First-principles data

[DFT-PBEsol] RuAs [Pnma], (001) surface, 6.3 Å film: work function = 4.99 eV
[DFT-PBEsol] Ni₂GeSi, slab model of the (001) surface, ca. 12 Å thick, in the ordered crystal's own setting, outermost Ge sites occupied by Sn: work function = 4.38 eV
[DFT-PBEsol] MgPt2Al [P21], (001) surface, 10.0 Å film: work function = 4.02 eV
[DFT-PBEsol] IrO₂ (iridium(IV) oxide), slab model of the (100) surface, thickness: approx. 11 Å: work function = 6.20 eV
[DFT-PBE] AuInSn [C2/m], (001) surface, 17.4 Å film: work function = 4.03 eV
[RPBE] heazlewoodite (trinickel disulphide), (0001) surface plane, 4.8 Å thick: work function = 5.15 eV
[DFT-PBEsol] VReSi₄ [C2/m], (100) surface plane, 15.3 Å thick: work function = 4.49 eV
[DFT-PBE] Al₆As₃SbP₂ [Cm], (010) surface plane, 6.0 Å thick (remark: doubtful): work function = 4.84 eV